Computed values

crystal	symmetry	case	functional	remark	result
CoSi (cobalt monosilicide)	#198	unsupported (111) film with a thickness of 1.77 nm, made, 28 atomic layers thick, inequivalent surfaces, Co termination on top, cleaved 0.71 Å above the next Si plane	DFT (r2SCAN)	magnetic here, unlike the bulk, perhaps spuriously; functionals differ widely on its moments	largest atomic magnetic moment 0.85 μB; lowest atomic magnetic moment (negative if opposed to the largest) -0.50 μB; net sum of the atomic magnetic moments (per 56-atom cell) 6.36 μB
clean W(110) surface	-	C atom (bonded to 3 H and Si; one of 3 alike) of intact adsorbed SiMe3(NEt2), coverage = 0.88/nm2	r2SCAN+rVV10	-	shortest bond length C-H 1.09 Å; longest bond length C-H 1.10 Å; bond length C-Si 1.87 Å; height above the adsorbate-free surface's top heavy atom 3.2 Å